HSE06 (relaxed in HSE06) run on F on O's site in amorphous InGaZnO4 of low density (5.24 g/cm³), at an O site originally bonded to Zn at 1.99 Å, Zn at 2.00 Å, In at 2.05 Å, In at 2.16 Å, Fermi level at the conduction band minimum, against ½F2 and ½O2 (remark: a learned potential made the glass; not checked against measurements; one site in one model) finished: formation energy in charge state +1 = -0.44 eV
RPBE//rev-vdW-DF2 run on adsorbed Al(CH3)2 on NiAl(110) (mixed Al/Ni termination, Cl precoverage 7.5 nm⁻²), 0.94 nm² surface supercell (remark: the same calculation in rev-vdW-DF2 missed its lab check on clean surfaces; the layer rearranges into a higher form than its reference, and a lower one may exist) finished: E_f [reference phases: Al(s), CH4(g), H2(g)] = 1.37 eV, adsorption energy difference from the bare surface (positive if weaker) = 0.55 eV
optB88-vdW//rev-vdW-DF2 run on MoO(CH3)Cl3_ads on molybdenum (321) (remark: the same calculation in rev-vdW-DF2 missed its lab check; some starts fell apart, so it may be short-lived) finished: formation energy E_f with respect to solid molybdenum and gaseous CH4, HCl, H2O and H2 = -6.43 eV
rev-vdW-DF2 run on SiH2 adsorbate on the Si termination of TiSi(210) (axis convention b < c < a) (remark: this method missed its lab check) finished: E_f (vs. SiH4(g), H2(g)) = -0.64 eV
RPBE//rev-vdW-DF2 run on SiHCl_ads on rhodium (211) (remark: the same calculation in rev-vdW-DF2 missed its lab check; some starts fell apart, so it may be short-lived) finished: E_form (ref. SiH4(g), HCl(g), H2(g)) = -2.16 eV
rev-vdW-DF2 run on atomic Si adsorbed on Si-terminated C49-TiSi2(021) (axes a < c < b) (remark: this method missed its lab check) finished: E_f (vs. SiH4(g), H2(g)) = -0.23 eV
DD-PBE0 run on interstitial O in amorphous In-Zn oxide (In:Zn = 1:2), at a site where it rests at charge 0 as a peroxide ion, with O bonded to Zn at 2.00 Å, Zn at 2.07 Å, In at 2.24 Å, and O bonded to In at 2.19 Å, In at 2.51 Å, Fermi level at the conduction band minimum, against ½O2 (remark: a learned potential made the glass; not checked against measurements, and a related check on crystals missed; a single hole may be bound too weakly; one site in one model; a lower form of another sort isn't counted) finished: formation energy in charge state -1 = 0.29 eV
optB88-vdW//rev-vdW-DF2 run on Al(CH2CHCH2)(C2H5)(ads) on CoAl(110) with Al/Co termination (remark: the same calculation in rev-vdW-DF2 missed its lab check) finished: E_f [reference phases: Al(s), CH4(g), H2(g)] = 1.99 eV
rev-vdW-DF2 run on Si-terminated PtSi(011) slab (axes b < a < c) carrying adsorbed SiFI2 (remark: this method missed its lab check) finished: reaction energy of formation from gaseous HF, SiH4, HI and H2 = -3.77 eV
r2SCAN run on an O vacancy near the interface of Al2O3 on Si(001), 2.8 Å into the amorphous Al2O3 from interface 1, the upper (001) face of Si against Al2O3, at a site bonded to 3 Al, Fermi level at the VBM of Si, against O2 molecules (remark: one site in one model; a nearby site is lower; a lower state of another sort isn't counted; a lower structure may be missing; not checked against measurements) finished: defect formation energy in charge state +2 = 5.64 eV
r2SCAN run on one added water molecule (whole or as two hydroxyls) in amorphous In-Zn oxide (In:Zn = 1:1), at a site beside a void where it rests at charge 0 as two hydroxyls, with O bonded to Zn at 1.99 Å, Zn at 2.10 Å, In at 2.30 Å, and O bonded to In at 2.15 Å, In at 2.23 Å, Fermi level at the conduction band minimum, against water vapour (remark: a learned potential made the glass; not checked against measurements, and a related check on crystals missed; without dispersion; one site in one model) finished: formation energy in charge state 0 = -1.36 eV
r²SCAN+rVV10//rev-vdW-DF2 run on CHCC(ads) on Al3Sc(111) with Al/Sc termination (remark: the same calculation in rev-vdW-DF2 missed its lab check) finished: E_f (vs. CH4(g), H2(g)) = 4.65 eV